First-principles data

Compound & Space group & Method & Arithmetic mean of the Voigt and Reuss shear moduli [GPa] & Young's modulus E in the Hill approximation [GPa] & Polycrystalline Poisson's ratio ν (Hill average) & Speed of sound (longitudinal, polycrystalline) [km/s] & Isotropic aggregate V_S [km/s] & θ_D from the mean sound velocity [K] \\
\hline
FeCo2Pt5Ni2 & P2/m & PET-OMat-S (machine-learned potential) & 101.3 & 255.7 & 0.262 & 4.458 & 2.532 & 353.6 \\